DFT results

Task: estimate the PBEsol result for Ti substituting for In in In2Ga2P3As [Amm2] (1 in 8).
Answer: total spin moment per cell 1 μB and largest local magnetic moment (spin contribution) 0.663 μB

Task: estimate the PBEsol result for a Ni-for-Cu substitution (site 2 of 3) in ScCu₂InO₄ [C2/m] (1 in 8).
Answer: total spin moment per cell 1 μB and largest local magnetic moment (spin contribution) 0.836 μB

Task: estimate the r2SCAN+D3(BJ)-ATM result for a neutral Cu interstitial defect in Ba₂ZrGeO₆ [Fm3̄m] (40-atom cell) (remark: doubtful).
Answer: total spin moment per cell 0.333 μB and largest local magnetic moment (spin contribution) 0.047 μB

Q: What does rVV10 give for a Bi-for-Te substitution (site 1 of 2) in ordered InTe₀.₅Se₀.₂₅S₀.₂₅ [R3m] (1 in 8) (remark: doubtful)?
A: The total spin moment per cell is 0.485 μB and the largest local magnetic moment (spin contribution) is 0.137 μB.

Task: estimate the r2SCAN result for Co substituting for Hf in cotunnite HfO2 [Pnma] (25% Co).
Answer: total spin moment per cell 1 μB and largest local magnetic moment (spin contribution) 1.026 μB

Task: estimate the LDA result for a Pt-for-Al substitution in AgAlO₂ [P6₃/mmc] (12.5% Pt) (remark: doubtful).
Answer: total spin moment per cell 0.000 μB and largest local magnetic moment (spin contribution) 0.000 μB

Q: What does LDA give for a neutral N vacancy in C3N [Cmmm] (32-atom cell)?
A: The total spin moment per cell is 2.986 μB.

Q: What does LDA give for Pb substituting for Y in orthorhombic LaYO3 [Pnma] (1 in 8) (remark: doubtful)?
A: The total spin moment per cell is 0.434 μB and the largest local magnetic moment (spin contribution) is 0.164 μB.

Q: What does PBEsol give for a neutral Al antisite on the Ta site (site 2 of 2) in LaAlTa₂O₈ [Cm] (24-atom cell) (remark: doubtful)?
A: The total spin moment per cell is 2 μB and the largest local magnetic moment (spin contribution) is 0.884 μB.

Task: estimate the LDA result for a Mg-for-Na substitution in monoclinic NaOH [P2₁/m] (1 in 8) (remark: doubtful).
Answer: total spin moment per cell 0.072 μB and largest local magnetic moment (spin contribution) 0.010 μB

Task: estimate the r2SCAN+rVV10 result for a Cd-for-Sn substitution in LiNbO3-type ZnSnO₃ [R3c] (1 in 8).
Answer: total spin moment per cell 2 μB and largest local magnetic moment (spin contribution) 0.236 μB

Task: estimate the r2SCAN+D3(BJ)-ATM result for a Nb-for-Ge substitution in pyrite-type GeN₂ (1 in 16).
Answer: total spin moment per cell 1 μB and largest local magnetic moment (spin contribution) 0.546 μB